Computed values

We ran HSE06 on the N_B–V_B pair in hexagonal boron nitride (at the measured lattice, charge -2, spin 1/2, about C1 symmetry, nucleus: B with 3 N at 1.43 to 1.48 Å, 2.39 Å from the atom with the most spin) and found that its quadrupole coupling eQVzz/h of ¹¹B is 3.19 MHz, its field-gradient asymmetry η is 0.28, its net spin on the atom (in its Voronoi cell) is 0.088 electrons, its net s spin on the atom (in its PAW sphere) is 0.002 electrons and its net p spin on the atom (in its PAW sphere) is 0.043 electrons.